## cubic SrTiO3 (Pm-3m) with a 6.25% Ce fraction on the Sr sublattice (1.0×10²¹ cm⁻³), regularly spaced neutral dopants, constrained to the pristine r2SCAN cell, no SO coupling
TASK on r2SCAN geometries results
remark: not checked against measurements; forms that distort the whole host were lower
doped-to-undoped band velocity ratio at the Fermi surface, corrected for supercell band folding: 0.98
Fermi-surface spectral weight of the unfolded band: 98 %
relative Ce weight in the band's Fermi-surface states: 1.1 %
fraction of the band on the replaced host atom prior to doping, at the Fermi surface: 0.1 %

## interstitial H in amorphous InGaZnO4, 168-atom sample no. 5, Fermi level at the conduction band minimum, against ½H2
HISS results
remark: a learned potential made the glass; the activation energy is too high, to judge by measurements
sum of the lowest formation energy and the long-range migration barrier, charge +1: 0.62 eV

## bare (001) surface of C54-TiSi2, F atom (bonded to C, and to Ti of the surface) of intact adsorbed CH3F, at a coverage of 0.64/nm²
r2SCAN on r2SCAN+rVV10 geometries results
remark: the thin slab distorts; the surface is metastable, as it has a lower form
ground-state partial charge on F from Bader analysis: -0.70 e
Bader charge of F with the core hole (hole charge included): -0.04 e
Bader electrons gained by the adsorbate upon core-hole creation (overestimates the charge transfer): 0.53

## Si-C bond-breaking step in wet etching of low-k SiCOH (modeled by the Si(OH)3-CH3 cluster) by aqueous OH⁻, 4 added explicit waters, c(etchant) = 1 mol/L, along the associative path
ωB97M-V/C-PCM//B3LYP-D4 results
remark: this method missed its lab check; B3LYP-D4 and ωB97M-V disagree, so the saddle may be misplaced
largest free energy barrier at 25 °C measured from the reactants or any preceding minimum: 128.0 kJ/mol
log10 of the Eyring rate constant per bond (s⁻¹) at 25 °C and 1 M etchant: -9.6

## low-quartz SiO2(0001) with 9.7 geminal silanols per square nanometre, in which 6.3 OH per square nanometre have been exchanged for F, one impact of a neutral 25 eV Ar atom, incident along the normal, aimed at a point 0.1 Å from the highest Si atom, on a line that passes 1.10 Å from F 0.1 Å above the top and 1.50 Å from O 0.4 Å below the top, slab at 0 K
r2SCAN molecular dynamics results
remark: not checked against measurements; the total energy wasn't well conserved; one trajectory, not a mean
exit energy of the reflected Ar: 1.14 eV
final-to-initial energy ratio of scattered Ar: 4.6 %

## SiF4 adsorbed on Si-terminated HfSi(210) (axes b < c < a)
r2SCAN+rVV10//rev-vdW-DF2 results
remark: the same calculation in rev-vdW-DF2 missed its lab check on binding energies
harmonic free energy of adsorption at 10 Pa and 200 °C: 0.61 eV
harmonic free energy of adsorption at 10 Pa and 300 °C: 0.83 eV
harmonic free energy of adsorption at 10 Pa and 400 °C: 1.04 eV

## In2O3 in the amorphous state, O atom (bonded to 4 In; 2.49 Å from the defect) at interstitial H (charge -1; as a hydroxyl; nearest metals In at 2.5 Å, In at 2.6 Å, In at 2.7 Å, In at 2.9 Å and In at 3.0 Å)
LAK on r2SCAN geometries results
remark: such values missed their lab check; a learned potential made the glass; it may ionize in a larger cell; metals trap two of the electrons, and in HSE06 such forms are almost never as stable as charge +1
¹⁷O QCC (C_Q): 2.24 MHz

## AlN (10-10) face with all top aluminum sites singly occupied by NH2 and all top nitrogen sites singly occupied by hydrogen, Cl atom (bonded to Al; accepting 2 H bonds from N) of intact adsorbed AlMe2Cl, at a coverage of 1.08/nm²
r2SCAN ΔSCF on r2SCAN+rVV10 geometries results
remark: its lab check passed, but had no case like this
EB(Cl 2p3/2) (adsorbate-free surface E_vac = 0, calibrated to one experimental line): 202.98 eV

## amorphous Ga-Zn oxide (Ga:Zn = 1:5), Ga atom (bonded to 4 O; 3.85 Å from the defect) at an O vacancy holding one H (charge -1; as H on metal; the missing O was bonded to 1 Ga and 3 Zn; nearest metals Zn at 1.6 Å, Zn at 2.2 Å, Zn at 2.2 Å, Ga at 2.3 Å and Zn at 3.3 Å)
r2SCAN results
remark: such values missed their lab check; a learned potential made the glass; it may ionize in a larger cell; metals trap two of the electrons, and in HSE06 such forms are almost never as stable as charge +1
quadrupole interaction constant C_Q of the ⁷¹Ga nucleus: -7.9 MHz
ηQ: 0.74

## N2H4 adsorbed on Rh(100)
detailed balance with unit sticking on rev-vdW-DF2 results
remark: this method missed its lab check on binding energies
log10 of the desorption rate constant in s⁻¹ at 200 °C: 0.0
log10 of the desorption rate constant in s⁻¹ at 300 °C: 3.0
log10 of the desorption rate constant in s⁻¹ at 400 °C: 5.0

## splitting of chemisorbed CH3CHCH2N(CH3)CH3 into adsorbed CH3CHCHN(CH3)CH3 and a hydrogen adatom on Al-terminated Ni2Al3(10-11)
rev-vdW-DF2 results
TS C···H distance (bond cleavage): 1.79 Å
transition-state imaginary-mode wavenumber with immobile slab atoms, sign dropped: 362 cm⁻¹
net charge on the adsorbate at the saddle point (Bader partitioning): -0.83 e
ZPE correction to Ea,fwd: -0.18 eV

## hydroxylated α-Al2O3(0001), with 15.3 bridging OH per nm², band of the Al-O stretch of OH bonded to two Al (mixed with the antisymmetric Si-C stretch of CH3 bonded to Si; 2 modes per cell) at the reacting site before the step O-H* + O-SiMe2(NMe2)* → (O)2SiMe2* + HNMe2 (earlier: SiMe2(NMe2)2 binds at O-H and loses NMe2 as HNMe2), 1.4 nm² cell
r2SCAN+rVV10 results
remark: not checked against measurements
infrared intensity per cell for polarization perpendicular to the surface: 27 km/mol

## β-gallia, lithium–fluorine complex (Li_Ga–F_O), charge +2, spin 3/2, on the Ga site with 4 O at a mean 1.84 Å and the O site with 4 Ga at a mean 2.01 Å, about Cs symmetry, nucleus: O with 3 Ga at 1.86 to 1.97 Å, 4.91 Å from the atom with the most spin, mean of 2 alike
r2SCAN on HSE06 geometries results
remark: the ground state is unsure
quadrupolar coupling constant χ of oxygen-17: 2.71 MHz
net unpaired spin inside the atomic Voronoi polyhedron: 0.166 electrons

## HCOOH* → COOH* + H* on Mo(321) precovered with 6.3 Br/nm², 1.11 nm² of surface per periodic cell
harmonic transition-state theory on RPBE//rev-vdW-DF2 results
log10 of the reverse rate constant in s⁻¹ at 300 °C, per site at unit coverages: 4.3

## non-crystalline In-Zn oxide of metal composition In:Zn = 1:3, Zn atom (bonded to 4 O; 3.79 Å from the defect) (the lower in coupling of 2 such) at an O vacancy with one H 3.4 Å away (charge -1; as H on metal; the missing O was bonded to 4 Zn; the metals nearest to the vacant site are In at 1.8 Å, Zn at 1.9 Å, Zn at 1.9 Å, Zn at 2.7 Å and Zn at 3.1 Å)
HSE06 on r2SCAN geometries results
remark: such values missed their lab check; a learned potential made the glass; it may ionize in a larger cell; metals trap two of the electrons, and in HSE06 such forms are almost never as stable as charge +1; the sign means little, as η is near 1
⁶⁷Zn NQCC (C_Q): -23.3 MHz

## ordered Ga0.25Al0.75P (P-43m), substitutional germanium impurity at the aluminum site, ordered phase of the alloy
HSE06 results
shortest Ge–P separation, defect charge +1: 2.35 Å
germanium displacement from the lattice site in the +1 charge state: 0.01 Å

## amorphous indium zinc oxide (In:Zn = 1:2 in atomic ratio) with interstitial oxygen, site average
HISS results
remark: a learned potential made the glass; not checked against measurements; it may sooner change its charge at most sites; a lower hop is often missed
lowest single-hop barrier (charge 0, the O-O bond passes to another pair of O): 1.80 eV

## Co substituting for Al at the Σ9 (221)[1-10] symmetric tilt grain boundary in CsCl-type NiAl, substituting on the most compressed Al site, one solute atom per 0.74 nm²
r2SCAN results
remark: not checked against measurements
energy change on moving the solute from a substitutional site in bulk NiAl to the segregation site: 0.10 eV

## hafnium mononitride (HfN) (Fm-3m), iridium diffusion by exchange with a vacancy, replacing nitrogen, with a nitrogen-site vacancy as its partner
RPBE on r2SCAN geometries results
remark: not checked against measurements
solute–vacancy binding enthalpy at 0 K (positive when the pair is bound): 0.02 eV

## adsorbed cyclo[CH(SiH3)CHCHCHCH] on the Si-terminated Mo5Si3(110) surface
optB88-vdW//rev-vdW-DF2 results
remark: the same calculation in rev-vdW-DF2 missed its lab check; some starts fell apart, so it may be short-lived
E_ads (negative if bound): -1.64 eV
E_form (ref. SiH4(g), CH4(g), H2(g)): 4.33 eV

## N_O near the interface of the SiO2-capped polar faces of GaN, SiO2/GaN interface #2 (N-polar, (000-1)), 6.0 Å on the amorphous SiO2 side, bonded to 2 Si
HSE06 results
remark: one site in one model; a metastable level; includes a wider rearrangement of the stack; not converged with the cell's size; this method missed its lab check
thermodynamic charge transition level ε(+2/+1) referenced to the GaN valence band maximum: 2.17 eV
trap depth below the GaN conduction band edge, +2/+1 transition: 1.04 eV
defect level (+2/+1) above EV of a-SiO2: 3.20 eV
(+2/+1) charge transition level below the CBM of amorphous SiO2: 4.28 eV

## transition structure for formation of MoO2BrCl and TiBrCl3 via gas-phase ligand exchange of MoO2Br2 with TiCl4, 2-step reaction in the singlet state, step 1
ωB97X-D3(BJ) results
magnitude of the imaginary wavenumber: 63 cm⁻¹
Hirshfeld partial charge summed over the first reactant's atoms: 0.03 e

## an extra Cl atom in amorphous Mo2C, in one cell, at the most stable site, with nearby atoms Mo 2.35, Mo 2.40, Mo 2.42, Mo 2.47, Mo 2.52 Å away, without zero-point energy
RPBE on rescaled r2SCAN geometries results
remark: not checked against measurements; a site's energy may be too low, if the glass itself settled; a most stable site has a host atom moved to another place, and a lower one may have been missed; a learned potential made the glass
E_sol (most stable site, per atom, vs. Cl2 gas): 1.03 eV

## ZrSSe(Se-Zr-S)/HfSe2, halfway between AbC AbC and AbC BcA, ZrSSe on top and its atoms listed from the bottom, stacking notation starts at the bottom, capitals mark anions, common in-plane lattice imposed on the layers
HSE06-D3(BJ) on r2SCAN+rVV10 geometries results
remark: not checked against measurements; sensitive to the layer spacing, which this method didn't relax
bilayer energy minus that of the AbC AbC stacking sequence: 43.88 meV per unit cell

## CdTe (F-43m), in biaxial tension in (110), equal strains in the plane, free along its normal
r2SCAN results
true stress averaged over the two in-plane directions at ε_biax = 0.8%: 0.53 GPa
true stress averaged over the two in-plane directions at ε_biax = 2%: 1.30 GPa
true stress averaged over the two in-plane directions at ε_biax = 4%: 2.56 GPa
true stress averaged over the two in-plane directions at ε_biax = 6%: 3.71 GPa
true stress averaged over the two in-plane directions at ε_biax = 8%: 4.70 GPa
true stress averaged over the two in-plane directions at ε_biax = 10%: 5.50 GPa

## bare Cu(111), surface Cu atom (bonded to 9 Cu, and to 2 C of the adsorbate; 0.1 Å above the adsorbate-free surface's top heavy atom; one of 2 alike) beside reacted LaCp3 (split into C10H10La (on Cu) and C5H5 (on Cu)), coverage 1.14 per nm²
r2SCAN on r2SCAN+rVV10 geometries results
remark: other products may be lower
ground-state partial charge on Cu from Bader analysis: 0.11 e
Bader charge of Cu with the core hole (hole charge included): 0.61 e

## gaseous C2H5F, name: fluoroethane
G0W0@ωB97X-D3(BJ)//ωB97X-D3(BJ) results
vertical ionization energy from occupied level 1 (counted from the HOMO, degenerate levels as one): 12.7 eV
vertical ionization energy from occupied level 2 (counted from the HOMO, degenerate levels as one): 12.8 eV
vertical ionization energy from occupied level 3 (counted from the HOMO, degenerate levels as one): 14.3 eV
vertical ionization energy from occupied level 4 (counted from the HOMO, degenerate levels as one): 14.6 eV
vertical ionization energy from occupied level 5 (counted from the HOMO, degenerate levels as one): 16.0 eV
vertical ionization energy from occupied level 6 (counted from the HOMO, degenerate levels as one): 17.3 eV

## gallium(III) phosphide (GaP), hydrogen–oxygen complex (H_i–O_P), net charge +2 e
r2SCAN results
average partial charge from Bader analysis of 2 gallium atoms 2.2 Å away from the defect center: 0.97 e
Bader atomic charge at a single Ga site (distance to defect centre: 2.9 Å): 0.74 e
average partial charge from Bader analysis of 2 phosphorus atoms 3.2 Å away from the defect center: -0.80 e
Bader atomic charge at a single P site (distance to defect centre: 3.3 Å): -0.81 e
Bader atomic charge at a single Ga site (distance to defect centre: 3.7 Å): 0.77 e
average partial charge from Bader analysis of 3 gallium atoms 3.8 Å away from the defect center: 0.80 e

## bare Co(0001) surface, surface Co atom (bonded to 9 Co, and to 2 C of the adsorbate; 0.2 Å above the adsorbate-free surface's top heavy atom) beside the adsorbed product of the step ZnEt2 → ZnEt* + Et*, at a coverage of 1.19/nm²
r2SCAN ΔSCF on r2SCAN+rVV10 geometries results
remark: its lab check passed, but had no case like this; the product may have lower forms; about the mean of a spin-split line
Co 2p3/2 BE shift from the substrate signal: -0.04 eV
initial-state Co 2p3/2 chemical shift referenced to the substrate signal: -0.14 eV
Co 2p3/2 core-level shift from the substrate line (final-state part only): 0.10 eV

## ordered Hf0.5Zr0.5O2 (Pc), nitrogen–aluminum complex (N_O–Al_Hf), polar orthorhombic phase, Hf and Zr in alternate (001) planes, charge +1, spin 1/2, on the O site with 2 Hf and 1 Zr at a mean 2.11 Å, about C1 symmetry, nucleus: O with 2 Zr at 2.03 to 2.15 Å and 1 Hf at 2.09 Å, 2.61 Å from the atom with the most spin
HSE06 results
isotropic part of the ¹⁷O hyperfine tensor: -9.24 MHz
anisotropic ¹⁷O hyperfine coupling constant b (A∥ = a + 2b): -4.96 MHz
quadrupolar coupling constant χ of oxygen-17: 1.69 MHz
quadrupolar asymmetry parameter ηQ: 0.32
net unpaired spin inside the atomic Voronoi polyhedron: 0.028 electrons
s contribution to the site's PAW-sphere spin magnetisation: 0.001 electrons

## AlH2(EtCp) adsorbed on Al/Ru-terminated RuAl(110)
RPBE//rev-vdW-DF2 results
remark: the same calculation in rev-vdW-DF2 missed its lab check; an adsorbate's ring lies on the surface, and has nearly left its metal
E_ads (negative if bound): -2.45 eV
formation energy referenced to solid Al and gas-phase CH4 and H2: 6.20 eV

## GeSe2 in the amorphous state, reaction Ge-Se + HF → Ge-F + H-Se of one molecule with one Ge-Se bond, for one 2.56 Å Ge–Se bond chosen for its low-energy transition state, attacked Ge coordinated by 2 Se, leaving Se by 2 Ge, Ge–Se–Ge angle 111°
r2SCAN+rVV10 results
remark: a learned potential made the glass
zero-point energy correction to the pre-reaction complex energy (relative to the free gas and the empty glass): 0.05 eV
ZPE correction to the reaction energy (from the gas-phase molecule and pristine glass): -0.01 eV